HSE06 on r2SCAN geometries gives an O atom (bonded to 2 In and 1 Ga at 1.85 to 2.11 Å) in amorphous InGaZnO4 (cooled at 3 K/ps) (defect-free, quenched sample 4) (remark: such values missed their lab check; a learned potential made the glass) a quadrupole coupling C_Q of ¹⁷O of 5.29 MHz.